DFT-HSE06 run on BaGa12O19 (space group P63/mmc) finished: theoretical smallest direct gap = 4.18 eV